BeSiP2 (P-6m2) by rev-vdW-DF2 => density of electronic states g(E) within roughly 0.2 eV on either side of the Fermi level 0.457 states/eV per atom, average Fermi velocity 6.452 10⁵ m/s
L12 YAl3 (Pm-3m) by r2SCAN => volume 19.1 Å3/atom
SnGeTe2 (P4/mmm), +2% biaxial strain in the (001) plane by r2SCAN => volume 30.7 Å3/atom
Pb2GeSi (C2/m), fixed Sn2GeSi cell by r2SCAN => calculated bandgap energy 0.00 eV